Computed values

Crystal, Symmetry, System, Theory, Remark, Harmonic wavenumber [cm-1], Harmonic wavenumber (¹⁵N in place of ¹⁴N at the defect's N) [cm-1], Harmonic wavenumber (¹⁸O in place of ¹⁶O at an O 1.24 Å from the defect's N) [cm-1]
wurtzite zinc oxide, "P63mc, #186", "V_Zn–N_O complex, charge +1, C1 symmetry, local vibrational mode: the highest of 3, mainly a stretch of O-N", r²SCAN, "its lab check passed, but had no case like this; the defect's name may not fit its relaxed structure", 1477, 1451, 1437